Computed values

crystal; symmetry; system; method; remark; result
tantalum(III) nitride; P-6m2; ruthenium diffusion by exchange with a vacancy, Ta-site substitutional–vacancy pair, vacancy also on the Ta site; r²SCAN; this method missed its lab check; activation energy of diffusion at a fixed vacancy concentration 2.35 eV
amorphous InGaZnO4; -; "In atom (bonded to 6 O; 3.88 Å from the defect) at an O vacancy holding one H (charge +1; as H on metal; the missing O was bonded to 1 In, 1 Ga and 1 Zn; nearest metals Zn at 2.0 Å, Ga at 2.0 Å, In at 2.5 Å, Ga at 2.7 Å and Ga at 3.1 Å)"; LAK on r2SCAN geometries; "such values missed their lab check, which had only other elements; a learned potential made the glass"; quadrupole coupling C_Q of ¹¹⁵In -96 MHz
aluminium nitride; -; complex formed by a nitrogen vacancy and an oxygen dopant on a nitrogen site, charge -1, spin 1/2, about Cs symmetry, nucleus: Al with 4 N at 1.88 to 1.91 Å, 3.44 Å from the atom with the most spin, mean of 2 alike; r2SCAN on HSE06 geometries; the isotropic part lacks core polarization; "isotropic ²⁷Al hyperfine coupling a 16.0 MHz; axial ²⁷Al hyperfine coupling b (A∥ = a + 2b) 1.14 MHz"
clean RuAl(110); -; "O atom (bonded to C, and to Ru of the surface; one of 4 alike) of intact adsorbed Cr(CO)6, coverage = 1.00/nm2"; PBEsol ΔSCF on r2SCAN+rVV10 geometries; "its lab check passed, but had no case like this; at best metastable, as a reacted form is lower"; core-level O 1s binding energy (from the Fermi level, calibrated to one measured line) 531.04 eV
gaseous ZnClBr; -; name: bromochlorozinc; PBE0-D3(BJ)//ωB97X-D3(BJ); -; vertical ionization energy 10.79 eV
titanium monosilicide; Pnma; silicon atoms randomly occupying titanium lattice sites, concentration 24% on the titanium sublattice, 12.0 per 100 sites overall, frozen ions, orientationally averaged; LDA + Kubo-Greenwood on PBEsol geometries; "not checked against measurements; may be somewhat high, as the method gives the perfect crystal a resistivity too; the host has few or slow carriers, so it may be off severalfold; the lattice partly rebuilt itself on relaxing"; "residual resistivity 169 μΩ cm; residual resistivity per defect concentration 14 μΩ cm per % of sites"
lutetium monosilicide; Cmcm; -; HSE06; not checked against measurements; "product ρλ of resistivity and mean free path (constant mean free path, along a) 46.2 ×10⁻¹⁶ Ω m²; product ρλ of resistivity and mean free path (constant mean free path, along b) 31.7 ×10⁻¹⁶ Ω m²; product ρλ of resistivity and mean free path (constant mean free path, along c) 7.46 ×10⁻¹⁶ Ω m²; product ρλ of resistivity and mean free path (constant mean free path, averaged over directions) 16.0 ×10⁻¹⁶ Ω m²"
wurtzite GaN with Mg on 18.8% of the cation sites and compensating vacancies on 6.25% of the N sites; -; stress-free, one quasi-random Ga39Mg9N45 cell; r2SCAN+rVV10; -; "volume per cation site 23.64 Å³; c/a ratio 1.612; mean internal parameter u 0.3863"